First-principles data

formula  system  theory  remark  IR band intensity per simulation cell (sum over both field directions parallel to the surface) [km/mol]
α-cristobalite SiO2(101) surface with 4.9 single silanol groups per nm²  band of the Ga-O stretch of OH bonded to Ga (one mode per cell) at the reacting site after the step Ga-O-H* + HfCl4 → Ga-O-HfCl3* + HCl (earlier: GaMe3 binds at O-H and loses Me as CH4, then H2O replaces the grafted group's Me with OH, releasing CH4 (twice)), 1.6 nm² supercell  PBEsol  not checked against measurements; another conformer than in r2SCAN+rVV10; the product may have lower forms; less sure, as it couples to atoms that were held; rough, from few k-points  390